Q: What does DFT-r2SCAN give for rhombohedral Sc3Cu2Al7 [R-3m, #166]?
A: The mean Bader basin volume V_Bader of Sc is 12.7 Å^3, the mean Bader basin volume V_Bader of Cu is 22.7 Å^3 and the mean Bader basin volume V_Bader of Al is 16.8 Å^3.

Task: estimate the r2SCAN+rVV10 result for orthorhombic RaAcAgTe3 [Cmcm, #63].
Answer: V_zz at the Ag nucleus -2.25 ×10²¹ V/m², EFG asymmetry parameter η at the Ag site 0.67, V_zz at the Ra nucleus -7.30 ×10²¹ V/m², EFG asymmetry parameter η at the Ra site 0.06, V_zz at the Ac nucleus 2.58 ×10²¹ V/m² and EFG asymmetry parameter η at the Ac site 0.14

Task: estimate the DFT-r2SCAN result for tetragonal YMgZr2 [P4mm, #99].
Answer: V_zz at the Y nucleus -5.52 ×10²¹ V/m², EFG asymmetry parameter η at the Y site 0.00, V_zz at the Mg nucleus -0.83 ×10²¹ V/m², EFG asymmetry parameter η at the Mg site 0.00, abs(C_Q) for Mg 3.97 MHz and highest Mg NQR frequency 1.19 MHz

Task: estimate the DFT-r2SCAN result for rhombohedral LaPd2Au [R-3m, #166].
Answer: reflectance (λ = 450 nm) 46 %, reflectance (λ = 550 nm) 46 %, reflectance (λ = 633 nm) 47 % and reflectance (λ = 650 nm) 48 %

Q: What does r2SCAN+rVV10 shifted to the HSE06 gap give for C28H18Br4CuF2N2O2 [C2]?
A: The refractive index at 589 nm for light polarized along b is 1.74, the refractive index for 589 nm light polarised parallel to the c-axis is 1.82 and the refractive index n at 589 nm for polarisation normal to (100) is 2.09.

Task: estimate the DFT-r2SCAN result for BaAg2Ge2 [I4/mmm].
Answer: mean Bader basin volume V_Bader of Ba 25.8 Å^3, mean Bader basin volume V_Bader of Ag 21.7 Å^3 and mean Bader basin volume V_Bader of Ge 22.9 Å^3

Task: estimate the DFT-r2SCAN result for rhombohedral Sr4RuO6 [R-3c, #167].
Answer: Neel temperature 17 K, molecular-field ordering temperature 25 K, paramagnetic Curie temperature θ_p -31 K, magnon energy bandwidth 6.6 meV, maximum magnon velocity 4.1 km s⁻¹ and lowest spin-wave speed c_min 1.6 km s⁻¹

Task: estimate the r2SCAN+rVV10 result for Ba4RhAgZn2 [P-6m2].
Answer: calculated bandgap 0.00 eV

Task: estimate the DFT-r2SCAN result for tetragonal FeCo5 [P4/mmm, #123].
Answer: mean Bader basin volume V_Bader of Fe 11.2 Å^3 and mean Bader basin volume V_Bader of Co 11.0 Å^3

Task: estimate the r2SCAN+rVV10 result for orthorhombic MgSn2Sb2 [Cmc21, #36].
Answer: V_zz at the Mg nucleus 0.37 ×10²¹ V/m², EFG asymmetry parameter η at the Mg site 0.19, abs(C_Q) for Mg 1.79 MHz and highest Mg NQR frequency 0.532 MHz

Q: What does r2SCAN+U give for trigonal SrMnSbO6 [P312, #149]?
A: The magnetic moment per atom is 0.22 μB per atom.

Task: estimate the DFT-r2SCAN result for orthorhombic Ba2Cu3Au [Fmmm, #69].
Answer: interband imaginary permittivity ε″ at 3 eV 7.9 and interband imaginary permittivity ε″ at 5 eV 3.2

Task: estimate the r2SCAN+rVV10 result for monoclinic GaSnO2Cl [P21/m, #11].
Answer: mean Bader charge on gallium atoms 1.89 e, mean Bader charge on tin atoms 1.43 e, mean Bader charge on oxygen atoms -1.34 e and mean Bader charge on chlorine atoms -0.64 e

Q: What does r2SCAN+rVV10 shifted to the HSE06 gap give for orthorhombic BaLaAgSe2S [Cmcm, #63]?
A: The calculated absorption edge offset above E_g is 0.58 eV, the threshold energy for direct absorption of 10 per micrometer is 3.52 eV, the 589 nm absorption coefficient due to k-conserving transitions is 0.00 per μm and the ideal solar conversion efficiency of a 0.5 micron thick PV cell without phonon-assisted absorption is 5.1 %.

Q: What does DFT-r2SCAN give for tetragonal PtAu4 [I4/m, #87]?
A: The perceptual lightness L* is 79, the a* value is 0.00, the b* value is 1 and the C* is 1.

Task: estimate the DFT-r2SCAN result for monoclinic Hf3Fe4As4 [Pm, #6].
Answer: formation enthalpy -0.58 eV/atom